Calculated properties

Calculations on the junction between GaSb0.375As0.625 and In0.5Al0.125Ga0.375As, (001) orientation, at the in-plane lattice constant of In0.375Al0.625As with HSE06 with spin–orbit coupling yield a barrier height for electrons going from GaSb0.375As0.625 to In0.5Al0.125Ga0.375As of -0.274 eV, a barrier height for holes going from GaSb0.375As0.625 to In0.5Al0.125Ga0.375As of 0.382 eV, a theoretical bandgap of GaSb0.375As0.625 of 0.766 eV and a theoretical bandgap of In0.5Al0.125Ga0.375As of 0.874 eV. Calculations on In0.25Ga0.75As0.1875Sb0.8125/AlAs0.125Sb0.875 on GaSb(001) with HSE06 with spin–orbit coupling yield a barrier height for electrons going from In0.25Ga0.75As0.1875Sb0.8125 to AlAs0.125Sb0.875 of 0.727 eV, a barrier height for holes going from In0.25Ga0.75As0.1875Sb0.8125 to AlAs0.125Sb0.875 of 0.446 eV, a theoretical bandgap of In0.25Ga0.75As0.1875Sb0.8125 of 0.335 eV and a theoretical bandgap of AlAs0.125Sb0.875 of 1.51 eV. With HSE06 with spin–orbit coupling, we obtain for In0.3125Ga0.6875N/In0.125Al0.875N on ZnO(0001) a barrier height for electrons going from In0.3125Ga0.6875N to In0.125Al0.875N of 1.46 eV, a theoretical bandgap of In0.3125Ga0.6875N of 1.98 eV and a theoretical bandgap of In0.125Al0.875N of 4.15 eV. With HSE06 with spin–orbit coupling, we obtain for the junction between Al0.25In0.75As and In0.1875Al0.8125As0.5Sb0.5, (001) orientation, at the in-plane lattice constant of Al0.25In0.75As a barrier height for electrons going from Al0.25In0.75As to In0.1875Al0.8125As0.5Sb0.5 of 0.856 eV, a barrier height for holes going from Al0.25In0.75As to In0.1875Al0.8125As0.5Sb0.5 of -0.153 eV, a theoretical bandgap of Al0.25In0.75As of 0.851 eV and a theoretical bandgap of In0.1875Al0.8125As0.5Sb0.5 of 1.55 eV. With HSE06 with spin–orbit coupling, we obtain for the junction between InP0.6875As0.3125 and In0.9375Ga0.0625As0.1875P0.8125, (001) orientation, at the in-plane lattice constant of InP a barrier height for electrons going from InP0.6875As0.3125 to In0.9375Ga0.0625As0.1875P0.8125 of 0.0674 eV, a barrier height for holes going from InP0.6875As0.3125 to In0.9375Ga0.0625As0.1875P0.8125 of 0.105 eV, a theoretical bandgap of InP0.6875As0.3125 of 1.02 eV and a theoretical bandgap of In0.9375Ga0.0625As0.1875P0.8125 of 1.19 eV. With HSE06 with spin–orbit coupling, we obtain for the junction between In0.4375Ga0.5625As0.625P0.375 and In0.5Al0.3125Ga0.1875P, (001) orientation, at the in-plane lattice constant of GaAs a barrier height for electrons going from In0.4375Ga0.5625As0.625P0.375 to In0.5Al0.3125Ga0.1875P of 0.389 eV, a barrier height for holes going from In0.4375Ga0.5625As0.625P0.375 to In0.5Al0.3125Ga0.1875P of 0.609 eV, a theoretical bandgap of In0.4375Ga0.5625As0.625P0.375 of 1.20 eV and a theoretical bandgap of In0.5Al0.3125Ga0.1875P of 2.20 eV. Calculations on the junction between Ge0.71875Si0.28125 and Si, (001) orientation, at the in-plane lattice constant of Si0.875Ge0.125 with HSE06 with spin–orbit coupling yield a barrier height for electrons going from Ge0.71875Si0.28125 to Si of -0.337 eV, a barrier height for holes going from Ge0.71875Si0.28125 to Si of 0.694 eV, a theoretical bandgap of Ge0.71875Si0.28125 of 0.690 eV and a theoretical bandgap of Si of 1.05 eV. Calculations on the junction between Cd0.5Zn0.5S and Al0.875In0.125P, (110) orientation, at the in-plane lattice constant of GaAs0.25P0.75 with HSE06 with spin–orbit coupling (remark: this method failed a lab check: barrier for electrons) yield a barrier height for electrons going from Cd0.5Zn0.5S to Al0.875In0.125P of 0.184 eV.